According to DFT-LDA, an ultrathin sheet of alpha-gallium germanium telluride (1 ML) has an ionization potential (IP) of 5.25 eV. According to DFT (PBE), the (10-10) surface of CaMgS2 [R-3m] (4.5 Å film) has an ionization potential (IP) of 5.07 eV. According to MS2, a (010)-oriented In3Al2GaP3As3 surface [Cm, No. 8] (18.4 Å thick layer) has an ionization potential (IP) of 5.40 eV. At the DFT (PBEsol) level, a (001)-oriented scheelite-type zirconium orthogermanate surface (7.9 Å thick layer) shows an ionization potential (IP) of 7.53 eV. At the PBE0@PBE level, an ultrathin sheet of Hf3Se5Te shows an ionization potential (IP) of 6.06 eV. According to DFT (PBE), a (010)-oriented Y2Sc3N5 surface [Immm, No. 71] (4.7 Å thick layer) has an ionization potential (IP) of 3.09 eV. At the DFT (r2SCAN) level, a (100)-oriented LiC surface [Immm, No. 71] (9.1 Å thick layer) shows an ionization potential (IP) of 6.24 eV. According to DFT (PBEsol), a (11-20)-oriented ordered AlP0.5Sb0.5 surface [P3m1, No. 156] (6.1 Å thick layer) has an ionization potential (IP) of 5.11 eV. At the PW91 level, the V_Se (q = 0) defect (4-fold site) in a sheet of Bi2OSe2 (periodic cell with 20 atoms) (remark: doubtful) shows an ionization potential (IP) of 5.00 eV. According to LAK, a (110)-oriented zinc blende cadmium(II) selenide surface [F-43m, No. 216] (11.0 Å thick layer) has an ionization potential (IP) of 6.06 eV. In experiments on CdSe (phase not stated), the ionisation energy is 6.62 eV (single crystal, (110) face, 1x1 surface). At the DFT (PBE) level, the (001) surface of rock-salt PbS [Fm-3m] (14.6 Å film) shows an ionization potential (IP) of 3.97 eV. Experiment gives PbS (Fm-3m) an ionisation energy of 5 eV (photoemission threshold). According to HSE06@PBE, a (010)-oriented ordered Al0.4In0.2Ga0.4P0.6As0.4 surface [Cm, No. 8] (8.0 Å thick layer) has an ionization potential (IP) of 5.75 eV. According to DFT-LDA, the (11-20) surface of wurtzite InSb [P63mc] (9.4 Å film) has an ionization potential (IP) of 4.94 eV. As measured, InSb (F-43m) has an ionisation energy of 4.8 eV (sum of gap and electron affinity). According to DFT (PBE), a sheet of Zr3SeS5 has an ionization potential (IP) of 6.19 eV. According to DFT (PBEsol), a (11-20)-oriented Mg3SSeTe surface [P3m1, No. 156] (8.6 Å thick layer) has an ionization potential (IP) of 5.82 eV. At the DFT (r2SCAN) level, a (0001)-oriented hexagonal lanthanum sesquioxide surface (6.2 Å thick layer) shows an ionization potential (IP) of 5.80 eV. According to DFT-LDA, the (11-20) surface of MgZnO2 [P-6m2] (7.0 Å film) has an ionization potential (IP) of 5.21 eV. At the DFT (PBE) level, a (11-20)-oriented Si2CGe surface [P3m1, No. 156] (6.8 Å thick layer) shows an ionization potential (IP) of 4.52 eV. According to SCAN, the (11-20) surface of Ga2Al3As5 [Cm] (4.0 Å film) has an ionization potential (IP) of 5.71 eV. At the DFT (r2SCAN) level, a (001)-oriented ordered PbSe0.5Te0.5 surface [P-1, No. 2] (21.8 Å thick layer) shows an ionization potential (IP) of 4.22 eV. At the HSE06@PBE level, a (11-20)-oriented CuPt-ordered In0.5Ga0.5P surface (4.0 Å thick layer) shows an ionization potential (IP) of 5.93 eV. At the DFT (PBE) level, a (0001)-oriented beta-trigermanium tetranitride surface [P6_3/m, No. 176] (4.7 Å thick layer) shows an ionization potential (IP) of 6.10 eV. At the PBE+D3(BJ) level, the (110) surface of SnSeS [Imma] (8.1 Å film) shows an ionization potential (IP) of 5.83 eV. According to HSE06@PBE, a (11-20)-oriented ordered In0.25Ga0.25Al0.5N surface [P3m1, No. 156] (6.5 Å thick layer) has an ionization potential (IP) of 6.31 eV. At the SCAN level, a (100)-oriented RbKS3 surface [Cmc2_1, No. 36] (11.0 Å thick layer) shows an ionization potential (IP) of 4.83 eV. According to DFT-LDA, an ultrathin sheet of InSbSe3 [R3m, No. 160] (2 monolayers) (remark: doubtful) has an ionization potential (IP) of 5.85 eV. According to rev-vdW-DF2, a sheet of Ge2PBr [Pmn21] (1 layer) has an ionization potential (IP) of 5.67 eV. At the DFT (PBE) level, a (010)-oriented Mg3NiC4 surface [Immm, No. 71] (4.3 Å thick layer) shows an ionization potential (IP) of 4.07 eV. According to DFT (PBEsol), the (010) facet of silicon(IV) oxide (SiO2) [Pna2_1, No. 33] (10.7 Å thick layer) has an ionization potential (IP) of 8.11 eV. In the lab, SiO2 (amorphous) shows an ionisation energy of 9.4 eV. According to vdW-DF-C09, a (11-20)-oriented LiNbO3-type lithium metatantalate surface (5.1 Å thick layer) has an ionization potential (IP) of 6.33 eV. At the SCAN level, a (11-20)-oriented wurtzite beryllium monoxide surface (13.5 Å thick layer) shows an ionization potential (IP) of 7.74 eV. According to PBE+D3(BJ), an ultrathin sheet of plumbous iodide (PbI2) [P6_3mc, No. 186] (4 monolayers) has an ionization potential (IP) of 6.13 eV.